Calculated properties

Within optB88-vdW, a neutral vacancy on the Ba sublattice in BaPdGa in P6_3/mmc, No. 194 (24-site supercell, all Δμ = 0 relative to the elemental phases) (remark: doubtful: it includes the strain energy of another functional's geometry) is found to have a defect formation energy of 3.0 eV. Within DFT (PBEsol), a neutral vacancy on the Bi sublattice in ScPb2BiO6 in P2_1/c, No. 14 (40-site supercell, all Δμ = 0 relative to the elemental phases) is found to have a defect formation energy of 5.4 eV. A neutral vacancy on the N sublattice (site 4 of 5) in Ga4Al2N5P in Cm, No. 8 (36-site supercell, all Δμ = 0 relative to the elemental phases) was studied in HSE06 hybrid DFT (remark: doubtful: it includes the strain energy of another functional's geometry), where its defect formation energy equals 4.3 eV. Within PET-MAD-S 1.6 (machine-learned potential), a neutral vacancy on the Sn sublattice (site 2 of 3) in Sr2Zn5Sn3 in P4mm, No. 99 (30-site supercell, all Δμ = 0 relative to the elemental phases) is found to have a defect formation energy of 1.0 eV. A neutral W-on-Rh antisite (site 2 of 3) in WRh3 in C2/m, No. 12 (32-atom cell, Rh-rich growth conditions) was studied in PET-OMat-S (machine-learned potential), where its defect formation energy equals 1.7 eV. A neutral Pd-on-Au antisite in La5Pd2Au in I4/mcm, No. 140 (32-site supercell, all Δμ = 0 relative to the elemental phases) was studied in r2SCAN meta-GGA, where its defect formation energy equals 0.2 eV. A neutral Cs vacancy (next to 2 Cs, 6 Rb and 6 Sb) in Cs3Rb2CuSb2 in R-3m (32-atom cell, from the pure elements) was studied in r2SCAN meta-GGA, where its defect formation energy equals 0.9 eV. Within r²SCAN+SOC, a neutral vacancy on the In sublattice in InGa2Al2N5 in I4mm, No. 107 (50-site supercell, all Δμ = 0 relative to the elemental phases) is found to have a defect formation energy of 3.7 eV. Within DFT (PBEsol), a neutral vacancy on the Ni sublattice in YNi4In in F-43m, No. 216 (24-site supercell, all Δμ = 0 relative to the elemental phases) is found to have a defect formation energy of 1.6 eV. A neutral vacancy on the Ge sublattice in ScRu2Ge2 in I4/mmm, No. 139 (25-site supercell, all Δμ = 0 relative to the elemental phases) was studied in r2SCAN meta-GGA (remark: doubtful: the cell, or its vacuum, may be too small for this result), where its defect formation energy equals 2.7 eV. A neutral vacancy on the Sb sublattice (site 5 of 6) in InGaAl4Sb6 in P1, No. 1 (24-site supercell, all Δμ = 0 relative to the elemental phases) was studied in vdW-DF-cx (remark: doubtful: it includes the strain energy of another functional's geometry), where its defect formation energy equals 2.6 eV. Neutral O in an interstitial position in Li4RuH6 in R-3c, No. 167 (44-site supercell, all Δμ = 0 relative to the elemental phases) was studied in DFT (PBEsol), where its defect formation energy equals -2.5 eV. Within optB88-vdW, a neutral W-on-Ti antisite (site 2 of 4) in WTi8CrC10 in C2/m (40-atom cell, from the pure elements) (remark: doubtful: it includes the strain energy of another functional's geometry) is found to have a defect formation energy of 1.3 eV. Within HSE06 hybrid DFT, a neutral Ca-on-Al antisite (site 2 of 3) in Ca2YAl9 in R-3m, No. 166 (48-site supercell, all Δμ = 0 relative to the elemental phases) (remark: doubtful: it includes the strain energy of another functional's geometry) is found to have a defect formation energy of 1.2 eV. Neutral H in an interstitial position in BaSrMg4 in F-43m, No. 216 (24-site supercell, all Δμ = 0 relative to the elemental phases) was studied in DFT-LDA (remark: doubtful: it includes the strain energy of another functional's geometry), where its defect formation energy equals -0.6 eV. A neutral As-on-P antisite in In4PAs2Sb in P-42m, No. 111 (32-site supercell, all Δμ = 0 relative to the elemental phases) was studied in r2SCAN meta-GGA, where its defect formation energy equals -0.1 eV. A neutral vacancy on the Ni sublattice in ScNi4Zn in F-43m, No. 216 (24-site supercell, all Δμ = 0 relative to the elemental phases) was studied in DFT-LDA (remark: doubtful: it includes the strain energy of another functional's geometry), where its defect formation energy equals 2.2 eV. Within r2SCAN meta-GGA, a neutral Zr-on-Hf antisite (site 3 of 3) in Hf3ZrO8 in Pm, No. 6 (48-site supercell, all Δμ = 0 relative to the elemental phases) (remark: doubtful) is found to have a defect formation energy of 0.1 eV. Within MACE-MPA-0+D3(BJ) (machine-learned potential), a neutral vacancy on the Ba sublattice (site 2 of 2) in Ba3HfTi2O9 in P-3m1, No. 164 (30-site supercell, all Δμ = 0 relative to the elemental phases) is found to have a defect formation energy of 8.6 eV. Within r2SCAN meta-GGA, neutral N in an interstitial position in Ag12InAl3 in P4/mmm, No. 123 (32-site supercell, all Δμ = 0 relative to the elemental phases) is found to have a defect formation energy of 1.0 eV. Within HSE06 hybrid DFT, a neutral vacancy on the P sublattice (next to 2 Al and 2 In) in In2Al2N3P in Pm, No. 6 (32-site supercell, all Δμ = 0 relative to the elemental phases) (remark: doubtful: it includes the strain energy of another functional's geometry) is found to have a defect formation energy of 1.0 eV. Within HSE06 hybrid DFT, a neutral V-on-Au antisite in Nb2VAu2 in I4/mmm (25-atom cell, from the pure elements) (remark: doubtful: it includes the strain energy of another functional's geometry) is found to have a defect formation energy of 1.2 eV. Within r2SCAN meta-GGA, a neutral In-on-Ag antisite (site 2 of 3) in AuAg5In2 in Pbam, No. 55 (32-site supercell, all Δμ = 0 relative to the elemental phases) is found to have a defect formation energy of 0.3 eV. Within OFR2, a neutral vacancy on the Hf sublattice in Hf4InGa in P4/mcc, No. 124 (24-site supercell, all Δμ = 0 relative to the elemental phases) (remark: doubtful: it includes the strain energy of another functional's geometry) is found to have a defect formation energy of 2.9 eV.